{"compound": "carbon-doped oxide (SiCOH) with two CH3 for every three Si (amorphous Si27C18O45H54 model)", "system": "one CH4 molecule, at one cell's bottleneck, centred 1.4 Å from the nearest atom of the undisturbed glass, closest contact H to H 2.01 Å", "method": "PBE0-D3(BJ) on r2SCAN+rVV10 geometries", "remark": "not checked against measurements; the glass is a bond-switching model; what the saddle joins is unconfirmed; the barrier is only a lower bound for its path; one of the path's saddles is unconfirmed, so the barrier may be too low; a lower path may be missing", "activation energy for permeation, from the gas phase to the top of the easiest path through the glass [eV]": 0.45, "migration barrier from the lowest-energy site to the highest saddle point on the most favorable path through the glass [eV]": 0.70}
{"compound": "glassy SiO2", "system": "one N2 molecule, at one cell's bottleneck, in a ring of 9 Si and 9 O atoms, centred 2.58 Å from the nearest atom of the undisturbed glass, closest contact N to O 2.75 Å", "method": "r2SCAN+rVV10", "remark": "not checked against measurements; a learned potential made the glass", "activation energy for permeation, from the gas phase to the top of the easiest path through the glass [eV]": 0.03, "migration barrier from the lowest-energy site to the highest saddle point on the most favorable path through the glass [eV]": 0.28, "ZPE correction to the activation energy of permeation [eV]": 0.03}
{"compound": "glassy Si4O5N2", "system": "one He atom, at one cell's bottleneck, in a ring of 6 Si, 3 N and 3 O atoms, centred 2.04 Å from the nearest atom of the undisturbed glass, closest contact He to O 2.27 Å", "method": "rev-vdW-DF2 on r2SCAN+rVV10 geometries", "remark": "not checked against measurements; a learned potential made the glass", "activation energy for permeation, from the gas phase to the top of the easiest path through the glass [eV]": 0.41, "migration barrier from the lowest-energy site to the highest saddle point on the most favorable path through the glass [eV]": 0.47}
{"compound": "borophosphosilicate glass with three B and two P to 14 Si (modelled as Si28B6P4O75)", "system": "one Kr atom, at one cell's bottleneck, in a ring of 5 Si, 2 B and 7 O atoms, centred 2.01 Å from the nearest atom of the undisturbed glass, closest contact Kr to O 2.63 Å", "method": "r2SCAN on r2SCAN+rVV10 geometries", "remark": "not checked against measurements; the glass is a bond-switching model; bonds of the glass change; counted from a lower form of the glass", "activation energy for permeation, from the gas phase to the top of the easiest path through the glass [eV]": 2.51, "migration barrier from the lowest-energy site to the highest saddle point on the most favorable path through the glass [eV]": 2.46}